First-principles data

When a ScTiCu4Ga2(101) slab (space group P4/mmm) (terminated by ScTi over Cu) is calculated with DFT-r2SCAN, the work function φ is 2.87 eV.

We ran DFT-r2SCAN on a Pt2PdSn(001) slab (space group P4/mmm) (terminated by 2 Pt over PdSn) and found that its work function φ is 5.52 eV.